At the HSE06 level, a neutral vacancy on the aluminum sublattice (V_{Al}) (next to 9 Al and 3 Ni) in monoclinic NiCuAl₂ (space group Cm) (36-atom cell, from the pure elements) (remark: doubtful: it includes the strain energy of another functional's geometry) shows a ΔEf of 1.49 eV.

According to r2SCAN, tetragonal Sr₄SnS₅ (space group I4/m) has an optical absorption threshold at 10 per micron of 1.840 eV, a refractive index at a wavelength of 193 nm of 1.855 and an Im(ñ) at 193 nm of 1.223.

At the BEEF-vdW level, rubidium-site cesium (Cs_{Rb}) (site 1 of 2) in hexagonal Rb₂Mo₃As₃ (space group P6̄m2) (1 in 8) shows a density of states N(E) averaged over approximately EF ± 0.4 eV of 0.575 states/eV per atom.

According to r2SCAN, tetragonal Mg₅PdIn (space group P4/mmm) has a density of states N(E) averaged over approximately EF ± 0.4 eV of 0.327 states/eV per atom.

At the HSE06 level, the (010) surface of Ca2CrNbO6 (space group P21/c) (11.0 Å film) (remark: not the ground state) shows a conduction band minimum below the vacuum level of 2.84 eV.

According to r2SCAN, the (100) surface of MgLaSn (space group P4/nmm) (18.4 Å film) has a surface energy of 0.96 J m⁻².

At the BLYP level, a film with its surfaces parallel to the (010) planes of Ag₂PdF₄ (about 9 Å thick (on the ordered crystal's own axes), with Br for the outermost F) shows a conduction band minimum below the vacuum level of 4.33 eV.

At the r2SCAN+rVV10 level, a neutral iron-on-platinum antisite defect (Fe_{Pt}) (site 1 of 4) in tetragonal Fe₂Pt₉Zn (space group P4/mmm) (48-atom cell) shows a density of states N(E) averaged over approximately EF ± 0.4 eV of 0.642 states/eV per atom, a spin polarisation near the Fermi level of -5.60 %, a total spin moment per cell of 42.06 Bohr magnetons and a largest local spin magnetic moment μ_spin of 3.588 Bohr magnetons.

When undoped YCuO2 (phase not stated) is measured, the optical gap is 3.5 eV. According to GW (G0W0 from r2SCAN), Br substituting for O in 2H-YCuO2 (space group P63/mmc) (1 in 16) (remark: doubtful) has a theoretical maximum gap around the Fermi energy of 1.180 eV.

At the PET-OMat-S (machine-learned potential) level, tetragonal Sc₂FeAg (space group P4/mmm) shows a mean atomic volume of 17.8 Å3/atom.

According to PBEsol+U, Sc2TiO5 (space group Cmcm) has a theoretical smallest direct gap of 3.664 eV.

According to r2SCAN, AuCu4MgZn3 (space group Fmm2) has a mean atomic volume of 13.6 Å3/atom.

According to HSE06, trigonal Cs₂AgCoI₆ (space group P3̄m1) has a mean atomic volume of 42.3 Å3/atom.

According to PBEsol, a neutral scandium-on-aluminum antisite defect (Sc_{Al}) (next to 2 Al, 4 Fe and 6 Sc) in orthorhombic ScFeAl (space group Amm2) (36-atom cell, from the pure elements) has a ΔEf of 1.33 eV.

According to PET-OMat-S (machine-learned potential), monoclinic HfSn₇B₄N₄ (space group Cm) has a bulk modulus B0 of 37 GPa.

At the r2SCAN+D3(BJ) level, a neutral Li vacancy in LiLa2MoO6 (space group P21/c) (40-atom cell) shows a total spin moment per cell of 3 Bohr magnetons and a largest local spin magnetic moment μ_spin of 0.528 Bohr magnetons.

According to TM, a (001) film of Ir6NiGa5 (about 13 Å thick ({110} on the underlying cubic axes)) has a total magnetic moment per atom of 0.13 μ_B/atom.

According to r2SCAN+D3(BJ), Mo substituting for Al in WAlO4 (space group C2/m) (1 in 8) has a total spin moment per cell of 3 Bohr magnetons and a largest local spin magnetic moment μ_spin of 1.664 Bohr magnetons.

At the HSE06 level, a neutral Zn vacancy (next to 1 Co, 2 Mg and 9 Zn) in MgCoZn11 (space group P-1) (26-atom cell, from the pure elements) (remark: doubtful: it includes the strain energy of another functional's geometry) shows a ΔEf of 0.31 eV.

At the PBEsol+DMFT level, monoclinic Sb₂NiCS₂ (space group Cm) shows a max. long-lived d moment (PM state) of 0.205 Bohr magnetons, an instantaneous d-shell moment (maximum over sites) of 1.094 Bohr magnetons and a QP mass enhancement of 1.344.

According to OFR2, a neutral silicon-on-tin antisite defect (Si_{Sn}) (site 1 of 2) in trigonal SnSi₅ (space group P3m1) (36-atom cell, Sn-rich) (remark: doubtful: it includes the strain energy of another functional's geometry) has a ΔEf of -0.71 eV.

At the PET-OMat-S (machine-learned potential) level, aluminum-site tin (Sn_{Al}) in rhombohedral Nb₂Cr₃Al (space group R3̄m) (1 in 4) shows a substitutional energy of 1.05 eV.

At the r2SCAN level, iron-site ruthenium (Ru_{Fe}) in cubic Be₄FeSi (space group F4̄3m) (1 in 8) shows a unit-cell edge length a of 5.834 Å, a mean dopant-site bond length (CN = 16) of 2.474 Å and a ΔV/V (per-atom volumes) of 1.281 %.

According to LDA, tetragonal Hf₄N₅ (space group I4/m) has a theoretical E_gap of 0.00 eV.

According to PBEsol, the (100) surface of Tb2Ni2Sn (space group P4/mbm) (7.2 Å film) has a surface energy of 1.50 J m⁻².

According to r2SCAN, monoclinic Hf₃Zr₃Ir₄Cu₂ (space group C2/m) has an E_f of -0.74 eV per atom.

At the r2SCAN+rVV10 level, sulfur-site platinum (Pt_{S}) (site 1 of 3) in monoclinic titanium trisulphide (TiS₃) (space group P2₁/m) (1 in 24) shows a substitutional energy of 1.23 eV.

As measured, LuOF (R-3m) has a = 3.718, c = 18.52 Å (rhombohedral, hexagonal axes). At the HSE06 level, rhombohedral lutetium oxide fluoride (LuOF) (space group R3̄m) shows a unit-cell edge length a of 3.734 Å, a unit-cell parameter c of 18.68 Å, a mass density of 9.274 g/cm^3, an average nearest-neighbor distance ⟨dNN⟩ of 2.281 Å and a mean separation ⟨d⟩ between fluorine and its 10 closest neighbors of 2.528 Å.

According to r2SCAN+D3(BJ)-ATM, a monoclinic Ti₆CN₂O₃(100) slab (space group C2/m) (6.4 Å film) has a density of states N(E) averaged over approximately EF ± 0.2 eV of 0.500 states/eV per atom.

At the HSE06 level, a neutral vacancy on the cadmium sublattice (V_{Cd}) (site 3 of 3) in triclinic Cd₃Hg₃SeTe₅ (space group P1) (24-atom cell) shows a theoretical maximum gap around the Fermi energy of 0.508 eV and a theoretical energy gap between occupied and unoccupied states of 0.000 eV.

At the r2SCAN level, an orthorhombic PdAu₄Al(010) slab (space group Amm2) (4.0 Å film) (remark: doubtful) shows a density of states N(E) averaged over approximately EF ± 0.2 eV of 0.446 states/eV per atom.

According to PET-OMat-S (machine-learned potential), monoclinic Au₂Ag₃Zn₆ (space group C2/m) has a mean atomic volume of 17.2 Å3/atom.